Simulation summary

boron antimonide (1 1 0) surface [F$\bar{4}$3m], 7.5 Å thick film by PBE -> mean nearest-neighbor separation 2.244 Å, height difference between the highest and lowest nuclei in the film 6.018 Å, minimum interatomic distance 2.220 Å
SnSi$_{3}$Ge$_{4}$ [P$\bar{4}$3m] by GFN1-xTB (tight binding) -> arithmetic mean of the Voigt and Reuss shear moduli 32.28 GPa, Young's modulus (Voigt–Reuss–Hill average) 84.67 GPa, E$_{mix}$ (ref. SiGe and SnGe, both F$\bar{4}$3m) -25.58 meV atom⁻¹, isotropic Poisson ratio (VRH) 0.311, empirical-model Hv 4.875 GPa, isotropic aggregate V$_{P}$ 5.263 km/s
Si$_{3}$H [P$\bar{3}$m1], nanosheet, 1-layer by WC -> IP 4.61 eV
B$_{3}$PAsSb (11$\bar{2}$0) surface [P3m1], 6.8 Å thick film by LDA -> surface energy γ 1.52 J/m^2